Calculated properties

Crystal & Symmetry & Theory & Result \\
\hline
PdPtAg$_2$ & R3m & DFT-r2SCAN & CIELAB lightness L* 81; CIE 1976 a* coordinate 2; yellowness (b*) 6; chroma (C*$_{ab}$) 6 \\
RbPd(SO$_4$)$_2$ & P$\bar{1}$ & r²SCAN shifted to the HSE06 gap & calculated absorption onset energy minus bandgap 0.03 eV; direct-transition absorption onset at α = 10 × 10⁴ cm⁻¹ 1.23 eV; maximum theoretical PV efficiency for a 0.5-micrometer-thick absorber (direct absorption only) 30.7 % \\